Th3P4 (I-43d), (611) surface; DFT-r2SCAN (remark: may be polar); surface energy: 1.31 J/m2
Cs4RbSiBiAs2 (P21/m), (10-1) slab; DFT-r2SCAN; surface energy: 0.14 J/m2